Relaxed structures from a DFT study of interstitial Al at the 1/2⟨110⟩ 60° dislocation in Al (Fm-3m)

They can include metastable forms and reference structures, such as a clean host or a free molecule. Learned potentials proposed many of the starting structures, and made any amorphous part.

The defect in the dipole's cell (Al631), relaxed in PBEsol with the first 423 atoms held:
631
Lattice="43.3893 0 -0.7098 1.2841 27.7781 0.7352 0 0 8.5178" pbc="T T T"
Al 42.283 10.453 -0.291
Al 39.009 12.646 -0.262
Al 22.583 3.271 -0.233
Al 24.313 5.518 -0.17
Al 40.767 8.048 -0.192
Al 37.442 10.248 -0.186
Al 37.671 3.33 -0.068
Al 29.294 5.449 -0.14
Al 34.268 5.519 -0.109
Al 39.254 5.678 -0.104
Al 26.018 7.792 -0.125
Al 30.944 7.769 -0.119
Al 21.109 7.94 -0.125
Al 35.867 7.873 -0.133
Al 27.684 10.086 -0.096
Al 32.569 10.109 -0.125
Al 22.811 10.21 -0.08
Al 41.154 1.187 -0.003
Al 42.734 3.523 -0.03
Al 2.209 8.272 0.344
Al 3.698 10.674 0.251
Al 0.896 5.864 0.652
Al 2.873 1.386 0.794
Al 4.491 3.717 0.83
Al 44.328 24.488 0.819
Al 42.745 22.14 0.854
Al 8.019 1.49 0.991
Al 42.991 15.171 1.014
Al 18.273 1.177 1.109
Al 13.153 1.408 1.09
Al 9.747 3.768 1.118
Al 6.125 5.994 1.135
Al 41.42 12.756 1.096
Al 20.053 3.373 1.179
Al 14.944 3.61 1.175
Al 21.814 5.596 1.242
Al 43.195 8.152 1.166
Al 39.868 10.345 1.187
Al 26.805 5.466 1.262
Al 31.78 5.468 1.298
Al 36.758 5.592 1.316
Al 16.768 5.804 1.251
Al 41.759 5.77 1.322
Al 11.492 6.012 1.274
Al 28.48 7.762 1.299
Al 33.406 7.808 1.298
Al 23.559 7.853 1.292
Al 18.676 8.045 1.302
Al 38.322 7.954 1.264
Al 13.914 8.303 1.338
Al 25.244 10.131 1.331
Al 30.127 10.079 1.312
Al 35.008 10.167 1.269
Al 38.609 1.086 1.392
Al 40.196 3.424 1.367
Al 9.278 8.399 1.398
Al 20.391 10.314 1.353
Al 15.6 10.571 1.396
Al 22.07 12.585 1.393
Al 17.28 12.84 1.433
Al 10.841 10.766 1.463
Al 12.485 13.056 1.479
Al 18.94 15.113 1.468
Al 14.131 15.335 1.505
Al 9.285 15.421 1.545
Al 15.8 17.611 1.541
Al 2.543 26.828 1.519
Al 4.59 8.361 1.597
Al 6.091 10.733 1.584
Al 7.673 13.087 1.55
Al 4.438 15.35 1.617
Al 1.169 17.57 1.647
Al 6.042 17.709 1.586
Al 10.927 17.733 1.557
Al 2.744 19.945 1.594
Al 17.502 19.881 1.586
Al 12.593 20.028 1.586
Al 7.667 20.05 1.58
Al 19.306 22.127 1.638
Al 4.342 22.299 1.57
Al 14.298 22.302 1.631
Al 9.317 22.37 1.6
Al 5.97 24.639 1.578
Al 7.621 26.969 1.622
Al 2.851 12.971 1.67
Al 16.026 24.549 1.694
Al 10.992 24.67 1.651
Al 12.698 26.944 1.728
Al 1.298 10.569 1.763
Al 17.784 26.762 1.766
Al 1.9 3.621 2.147
Al 0.314 1.288 2.159
Al 3.465 5.945 2.217
Al 43.389 26.731 2.198
Al 5.437 1.463 2.298
Al 43.678 19.864 2.326
Al 7.12 3.751 2.441
Al 43.83 12.869 2.449
Al 42.132 17.473 2.403
Al 15.714 1.298 2.523
Al 10.59 1.477 2.476
Al 42.283 10.453 2.548
Al 40.58 15.061 2.495
Al 22.583 3.271 2.606
Al 17.508 3.488 2.596
Al 12.357 3.721 2.583
Al 40.767 8.048 2.648
Al 39.009 12.646 2.577
Al 29.294 5.449 2.7
Al 24.312 5.518 2.669
Al 34.268 5.519 2.73
Al 19.304 5.694 2.663
Al 39.254 5.678 2.736
Al 14.176 5.92 2.684
Al 8.78 6.023 2.666
Al 26.018 7.792 2.714
Al 30.943 7.769 2.72
Al 21.109 7.94 2.714
Al 35.867 7.873 2.706
Al 16.274 8.166 2.736
Al 27.684 10.086 2.743
Al 32.569 10.109 2.714
Al 37.442 10.248 2.653
Al 41.154 1.187 2.837
Al 37.671 3.33 2.771
Al 42.734 3.523 2.809
Al 11.592 8.408 2.785
Al 22.811 10.21 2.76
Al 17.988 10.436 2.791
Al 13.221 10.698 2.846
Al 19.672 12.708 2.832
Al 6.946 8.365 2.88
Al 8.466 10.761 2.934
Al 14.886 12.964 2.875
Al 10.078 13.096 2.929
Al 21.332 14.981 2.868
Al 16.541 15.235 2.907
Al 11.711 15.399 2.942
Al 18.22 17.507 2.947
Al 5.264 13.044 3.023
Al 6.861 15.402 2.995
Al 3.602 17.651 3.031
Al 8.484 17.739 2.988
Al 13.367 17.689 2.969
Al 5.204 20.01 3.003
Al 15.051 19.967 3.008
Al 10.131 20.057 3.002
Al 1.852 22.226 2.984
Al 6.83 22.35 3.002
Al 11.806 22.353 3.037
Al 3.457 24.572 2.968
Al 8.481 24.676 3.034
Al 5.082 26.911 2.983
Al 3.698 10.674 3.091
Al 2.017 15.271 3.087
Al 16.796 22.224 3.058
Al 18.557 24.448 3.121
Al 13.506 24.626 3.097
Al 10.161 26.978 3.105
Al 2.209 8.272 3.184
Al 20.337 26.644 3.191
Al 15.237 26.868 3.173
Al 0.896 5.864 3.491
Al 2.873 1.386 3.633
Al 4.491 3.717 3.669
Al 42.745 22.14 3.694
Al 44.328 24.488 3.658
Al 8.019 1.49 3.83
Al 18.273 1.177 3.948
Al 13.153 1.408 3.929
Al 41.42 12.756 3.935
Al 42.991 15.171 3.853
Al 20.053 3.373 4.018
Al 14.944 3.61 4.014
Al 9.747 3.768 3.958
Al 6.125 5.994 3.974
Al 43.195 8.152 4.005
Al 39.868 10.345 4.027
Al 26.805 5.466 4.102
Al 31.78 5.468 4.137
Al 21.814 5.596 4.082
Al 16.768 5.804 4.09
Al 11.492 6.012 4.114
Al 28.48 7.762 4.138
Al 33.406 7.808 4.137
Al 23.559 7.853 4.131
Al 18.676 8.045 4.142
Al 38.322 7.954 4.104
Al 35.008 10.167 4.108
Al 38.609 1.086 4.231
Al 40.196 3.424 4.206
Al 36.758 5.592 4.155
Al 41.759 5.77 4.161
Al 13.914 8.303 4.177
Al 9.278 8.399 4.238
Al 25.244 10.131 4.17
Al 30.127 10.079 4.152
Al 20.391 10.314 4.192
Al 15.6 10.571 4.235
Al 22.07 12.585 4.233
Al 10.841 10.766 4.302
Al 17.28 12.84 4.272
Al 12.485 13.056 4.318
Al 18.94 15.113 4.308
Al 14.131 15.335 4.344
Al 4.59 8.361 4.436
Al 6.091 10.733 4.423
Al 7.673 13.087 4.389
Al 9.285 15.421 4.384
Al 15.8 17.611 4.38
Al 6.042 17.709 4.425
Al 10.927 17.733 4.397
Al 2.744 19.945 4.433
Al 17.502 19.881 4.426
Al 12.593 20.028 4.425
Al 7.667 20.05 4.419
Al 4.342 22.299 4.409
Al 9.317 22.37 4.44
Al 5.97 24.639 4.417
Al 2.543 26.828 4.358
Al 2.851 12.971 4.509
Al 4.438 15.35 4.456
Al 1.169 17.57 4.487
Al 19.306 22.127 4.477
Al 14.298 22.302 4.47
Al 16.026 24.549 4.533
Al 10.992 24.67 4.49
Al 7.621 26.969 4.461
Al 1.298 10.569 4.602
Al 17.784 26.762 4.605
Al 12.698 26.944 4.567
Al 0.314 1.288 4.998
Al 1.9 3.621 4.986
Al 43.389 26.731 5.037
Al 5.437 1.463 5.137
Al 3.465 5.945 5.056
Al 42.132 17.473 5.243
Al 43.678 19.864 5.165
Al 10.59 1.477 5.316
Al 7.12 3.751 5.281
Al 43.83 12.869 5.289
Al 40.58 15.061 5.334
Al 15.714 1.298 5.362
Al 22.583 3.271 5.445
Al 17.508 3.488 5.436
Al 12.357 3.721 5.422
Al 42.283 10.453 5.387
Al 39.009 12.646 5.417
Al 29.294 5.449 5.539
Al 24.312 5.518 5.508
Al 19.304 5.694 5.502
Al 14.176 5.92 5.523
Al 8.78 6.023 5.506
Al 35.867 7.873 5.545
Al 40.767 8.048 5.487
Al 37.442 10.248 5.493
Al 37.671 3.33 5.61
Al 42.734 3.523 5.648
Al 34.268 5.519 5.57
Al 39.254 5.678 5.575
Al 26.018 7.792 5.553
Al 30.944 7.769 5.56
Al 21.109 7.94 5.553
Al 16.274 8.166 5.576
Al 11.592 8.408 5.624
Al 27.684 10.086 5.582
Al 32.569 10.109 5.554
Al 22.811 10.21 5.599
Al 17.988 10.436 5.63
Al 41.154 1.187 5.676
Al 6.946 8.365 5.72
Al 13.221 10.698 5.685
Al 19.672 12.708 5.671
Al 14.886 12.964 5.714
Al 21.332 14.981 5.707
Al 16.541 15.235 5.746
Al 8.466 10.761 5.773
Al 10.078 13.096 5.768
Al 6.861 15.402 5.835
Al 11.711 15.399 5.781
Al 18.22 17.507 5.787
Al 8.484 17.739 5.827
Al 13.367 17.689 5.809
Al 5.204 20.01 5.842
Al 15.051 19.967 5.847
Al 10.131 20.057 5.841
Al 1.852 22.226 5.823
Al 6.83 22.35 5.841
Al 3.457 24.572 5.807
Al 5.082 26.911 5.823
Al 3.698 10.674 5.93
Al 5.264 13.044 5.863
Al 2.017 15.271 5.926
Al 3.602 17.651 5.871
Al 16.796 22.224 5.897
Al 11.806 22.353 5.877
Al 13.506 24.626 5.936
Al 8.481 24.676 5.873
Al 10.161 26.978 5.945
Al 2.209 8.272 6.023
Al 18.557 24.448 5.96
Al 20.337 26.644 6.031
Al 15.237 26.868 6.012
Al 0.896 5.864 6.33
Al 2.873 1.386 6.472
Al 4.491 3.717 6.508
Al 42.745 22.14 6.533
Al 44.328 24.488 6.497
Al 8.019 1.49 6.669
Al 42.991 15.171 6.692
Al 18.273 1.177 6.787
Al 13.153 1.408 6.769
Al 9.747 3.768 6.797
Al 6.125 5.994 6.814
Al 43.195 8.152 6.845
Al 41.42 12.756 6.775
Al 20.053 3.373 6.858
Al 14.944 3.61 6.853
Al 26.805 5.466 6.941
Al 21.814 5.596 6.921
Al 16.768 5.804 6.929
Al 38.322 7.954 6.943
Al 35.008 10.167 6.948
Al 39.868 10.345 6.866
Al 40.196 3.424 7.046
Al 31.78 5.468 6.976
Al 36.758 5.592 6.995
Al 41.759 5.77 7
Al 11.493 6.012 6.953
Al 28.48 7.762 6.977
Al 33.406 7.808 6.976
Al 23.559 7.853 6.971
Al 18.676 8.045 6.981
Al 13.914 8.303 7.016
Al 25.244 10.131 7.01
Al 30.127 10.079 6.991
Al 20.391 10.314 7.032
Al 38.609 1.086 7.071
Al 9.278 8.399 7.077
Al 15.6 10.571 7.074
Al 10.841 10.766 7.142
Al 22.07 12.585 7.072
Al 17.28 12.84 7.112
Al 18.94 15.113 7.147
Al 7.673 13.087 7.228
Al 12.485 13.056 7.157
Al 14.131 15.335 7.183
Al 9.285 15.421 7.223
Al 15.8 17.611 7.219
Al 10.927 17.733 7.236
Al 4.342 22.299 7.248
Al 2.543 26.828 7.197
Al 4.59 8.361 7.275
Al 6.091 10.733 7.262
Al 2.851 12.971 7.348
Al 4.438 15.35 7.295
Al 1.169 17.57 7.326
Al 6.042 17.709 7.265
Al 2.744 19.945 7.273
Al 17.502 19.881 7.265
Al 12.593 20.028 7.264
Al 7.667 20.05 7.258
Al 19.306 22.127 7.316
Al 14.298 22.302 7.31
Al 9.317 22.37 7.279
Al 5.97 24.639 7.256
Al 10.992 24.67 7.33
Al 7.621 26.969 7.301
Al 1.298 10.569 7.442
Al 16.026 24.549 7.372
Al 17.784 26.762 7.445
Al 12.698 26.944 7.406
Al 0.314 1.288 7.838
Al 1.9 3.621 7.826
Al 3.465 5.945 7.895
Al 43.389 26.731 7.876
Al 5.437 1.463 7.977
Al 43.678 19.864 8.005
Al 7.12 3.751 8.12
Al 43.83 12.869 8.128
Al 42.132 17.473 8.082
Al 15.714 1.298 8.202
Al 10.59 1.477 8.155
Al 40.58 15.061 8.174
Al 17.508 3.488 8.275
Al 12.357 3.721 8.262
Al 19.304 5.694 8.341
Al 8.78 6.023 8.345
Al 14.176 5.92 8.362
Al 16.274 8.166 8.415
Al 11.592 8.408 8.464
Al 17.988 10.436 8.47
Al 13.221 10.698 8.524
Al 19.672 12.708 8.511
Al 21.332 14.981 8.546
Al 6.946 8.365 8.559
Al 8.466 10.761 8.613
Al 14.886 12.964 8.553
Al 10.078 13.096 8.607
Al 16.541 15.235 8.586
Al 11.711 15.399 8.621
Al 18.22 17.507 8.626
Al 13.367 17.689 8.648
Al 3.457 24.572 8.647
Al 5.264 13.044 8.702
Al 6.861 15.402 8.674
Al 3.602 17.651 8.71
Al 8.484 17.739 8.667
Al 5.204 20.01 8.681
Al 15.051 19.967 8.687
Al 10.131 20.057 8.68
Al 1.852 22.226 8.663
Al 16.796 22.224 8.737
Al 6.83 22.35 8.681
Al 11.806 22.353 8.716
Al 8.481 24.676 8.713
Al 5.082 26.911 8.662
Al 2.017 15.271 8.766
Al 18.557 24.448 8.8
Al 13.506 24.626 8.776
Al 10.161 26.978 8.784
Al 20.337 26.644 8.87
Al 15.237 26.868 8.852
Al 25.923 0.862 -0.261
Al 20.817 1.072 -0.31
Al 27.628 3.13 -0.172
Al 34.181 12.461 -0.168
Al 30.981 0.822 -0.108
Al 32.63 3.174 -0.096
Al 29.326 12.387 -0.095
Al 36.075 1.007 -0.032
Al 24.478 12.485 -0.048
Al 26.641 21.806 0.175
Al 28.859 23.93 0.244
Al 25.429 26.443 0.36
Al 30.599 26.232 0.585
Al 35.779 26.463 0.74
Al 34.244 24.148 0.753
Al 39.315 24.311 0.814
Al 40.865 26.64 0.764
Al 41.242 19.764 0.944
Al 37.842 21.955 0.908
Al 39.725 17.36 1.038
Al 23.371 0.971 1.121
Al 38.175 14.95 1.129
Al 36.439 19.551 1.057
Al 33.18 21.694 1.109
Al 28.459 0.786 1.24
Al 25.113 3.193 1.208
Al 36.598 12.544 1.206
Al 33.365 14.757 1.243
Al 34.935 17.143 1.167
Al 30.125 3.128 1.289
Al 35.143 3.245 1.344
Al 31.756 12.402 1.29
Al 28.536 14.702 1.348
Al 30.159 16.996 1.321
Al 31.708 19.365 1.303
Al 33.507 0.892 1.362
Al 26.898 12.415 1.351
Al 23.726 14.861 1.418
Al 25.391 17.137 1.433
Al 20.622 17.378 1.505
Al 27.078 19.421 1.473
Al 22.337 19.646 1.544
Al 24.196 21.915 1.609
Al 26.162 24.145 1.688
Al 21.08 24.351 1.7
Al 28.98 21.676 1.769
Al 28.012 26.301 1.818
Al 22.873 26.558 1.772
Al 31.428 23.729 2.042
Al 33.135 26.282 2.098
Al 36.805 24.232 2.225
Al 41.821 24.4 2.233
Al 38.331 26.553 2.175
Al 40.294 22.047 2.302
Al 38.831 19.659 2.415
Al 35.482 21.846 2.42
Al 20.818 1.072 2.53
Al 37.324 17.253 2.519
Al 25.92 0.87 2.572
Al 35.772 14.843 2.606
Al 34.065 19.443 2.588
Al 30.978 0.806 2.724
Al 27.628 3.132 2.667
Al 32.628 3.169 2.741
Al 29.326 12.386 2.743
Al 34.18 12.461 2.67
Al 30.954 14.692 2.717
Al 32.551 17.045 2.668
Al 36.069 1.003 2.804
Al 24.477 12.484 2.79
Al 26.123 14.76 2.806
Al 27.765 17.023 2.804
Al 29.399 19.277 2.829
Al 23.01 17.25 2.894
Al 24.708 19.522 2.926
Al 19.929 19.762 2.989
Al 21.73 22.015 3.034
Al 26.597 21.806 3.051
Al 23.602 24.255 3.109
Al 28.72 23.994 3.168
Al 25.425 26.452 3.2
Al 30.592 26.179 3.396
Al 34.233 24.106 3.586
Al 35.769 26.451 3.573
Al 40.866 26.642 3.603
Al 39.322 24.314 3.655
Al 41.245 19.762 3.784
Al 32.815 21.768 3.81
Al 37.872 21.952 3.772
Al 39.725 17.361 3.877
Al 36.436 19.556 3.908
Al 23.371 0.972 3.963
Al 25.113 3.192 4.048
Al 36.599 12.545 4.045
Al 38.176 14.946 3.969
Al 34.937 17.141 4.011
Al 28.465 0.792 4.066
Al 30.128 3.127 4.125
Al 31.756 12.402 4.13
Al 33.364 14.753 4.084
Al 31.699 19.345 4.121
Al 33.525 0.907 4.198
Al 35.147 3.249 4.182
Al 26.896 12.412 4.188
Al 28.533 14.693 4.188
Al 30.161 16.964 4.164
Al 23.725 14.859 4.257
Al 25.391 17.134 4.274
Al 20.619 17.375 4.344
Al 27.057 19.41 4.296
Al 22.327 19.639 4.384
Al 30.002 21.742 4.373
Al 24.116 21.903 4.43
Al 26.157 24.161 4.536
Al 21.078 24.349 4.538
Al 22.875 26.555 4.611
Al 28 26.34 4.664
Al 31.611 23.984 4.916
Al 33.194 26.331 4.932
Al 38.326 26.549 5.013
Al 40.302 22.047 5.148
Al 36.796 24.221 5.062
Al 41.823 24.401 5.074
Al 35.348 21.871 5.193
Al 38.831 19.66 5.255
Al 25.924 0.867 5.421
Al 20.816 1.072 5.369
Al 35.772 14.841 5.444
Al 37.326 17.25 5.358
Al 34.045 19.46 5.409
Al 27.63 3.13 5.506
Al 34.18 12.462 5.511
Al 32.549 17.045 5.509
Al 30.988 0.828 5.563
Al 36.078 1.007 5.643
Al 32.631 3.176 5.58
Al 29.325 12.385 5.583
Al 24.477 12.484 5.631
Al 30.953 14.693 5.564
Al 26.123 14.758 5.645
Al 27.764 17.026 5.648
Al 29.39 19.291 5.599
Al 23.008 17.248 5.732
Al 24.701 19.517 5.77
Al 19.932 19.763 5.831
Al 26.486 21.779 5.785
Al 21.732 22.015 5.888
Al 28.856 24.038 5.93
Al 23.596 24.249 5.948
Al 25.425 26.449 6.045
Al 30.605 26.269 6.239
Al 34.263 24.148 6.438
Al 35.789 26.465 6.412
Al 40.864 26.641 6.443
Al 39.316 24.312 6.494
Al 41.245 19.762 6.624
Al 32.874 21.798 6.603
Al 37.831 21.958 6.586
Al 39.725 17.36 6.716
Al 36.43 19.558 6.731
Al 23.371 0.971 6.802
Al 38.175 14.947 6.808
Al 34.937 17.139 6.841
Al 28.462 0.792 6.918
Al 25.114 3.191 6.888
Al 36.598 12.545 6.884
Al 33.363 14.758 6.925
Al 31.697 19.36 6.942
Al 28.829 21.586 6.942
Al 33.538 0.921 7.04
Al 30.127 3.127 6.966
Al 35.15 3.253 7.022
Al 26.897 12.415 7.029
Al 31.757 12.402 6.971
Al 28.534 14.701 7.028
Al 30.153 17 7.006
Al 23.726 14.859 7.098
Al 25.386 17.129 7.116
Al 27.059 19.401 7.129
Al 20.621 17.378 7.184
Al 22.341 19.648 7.228
Al 24.173 21.912 7.296
Al 26.171 24.135 7.359
Al 21.079 24.349 7.379
Al 28.014 26.302 7.509
Al 22.872 26.556 7.451
Al 31.66 24.103 7.704
Al 33.227 26.378 7.78
Al 36.79 24.224 7.908
Al 41.824 24.401 7.912
Al 38.325 26.549 7.854
Al 35.381 21.862 8.014
Al 40.292 22.048 7.98
Al 38.826 19.663 8.09
Al 37.327 17.251 8.195
Al 34.068 19.425 8.237
Al 35.771 14.845 8.284
Al 32.542 17.062 8.346
Al 30.953 14.7 8.399
Al 26.126 14.761 8.485
Al 27.769 17.041 8.486
Al 29.383 19.339 8.486
Al 30.896 21.657 8.47
Al 23.01 17.254 8.573
Al 24.727 19.535 8.612
Al 19.929 19.762 8.668
Al 21.74 22.016 8.726
Al 23.603 24.251 8.788
